Calculated properties

FH2K3 in Immm by HSE06 hybrid DFT => calculated minimum direct band gap 5.168 eV, harmonic average of the effective mass of holes over crystal directions 1.784 mₑ
Br4HgTi2 in C2/m, (010) surface, 5.2 Å thick by HISS => calculated minimum direct band gap 1.940 eV